compound	symmetry	theory	result
SrCdBi2	I4/mmm, no. 139	r2SCAN, from the optical spectrum	ħω_p (Drude) 4.28 eV
WTeO5	P4, no. 75	DFT-r2SCAN	volume 15 Å3/atom
gallium(III) sulfide (Ga2S3)	R-3m, no. 166	r2SCAN+D4	effective mass of electrons 0.27 m₀
Pd4Al3Si	R3, no. 146	r2SCAN, for the best-conducting or the mean polarisation	energy ħω_pl of the lowest plasma resonance (highest-conductivity or mean polarisation) 18.96 eV
CsTlCl4	I41/a	r2SCAN+rVV10	ΔHf -1.4 eV/atom
SrTe3	Cmcm, no. 63	r2SCAN+rVV10	crystallographic density Dx 5.87 g/cm^3; E_hull (compound itself excluded from the hull) 168 meV atom⁻¹; crystal binding energy relative to isolated atoms 3.22 eV/atom; total DOS at the Fermi energy 0.70 per eV per atom
Ba2BeSi3	Imm2, no. 44	r2SCAN+rVV10	ΔHf -0.4 eV/atom
orthorhombic rubidium perchlorate	-	DFT-HSE06	calculated band-gap energy 7.7 eV